Calculated properties

[r2SCAN+rVV10] Zn-substituted wurtzite MgO (8 Zn replacing Mg, 16 formula units), space group P1, single quasi-random configuration, relaxed stress-free cell (remark: not checked against measurements; the wurtzite cell's phonons weren't tested): shortest lattice parameter = 3.247 Å, second-longest lattice constant = 3.247 Å, longest lattice parameter = 5.135 Å, V/f.u. = 23.44 Å^3, maximum atomic offset with respect to the ideal structure = 0.04 Å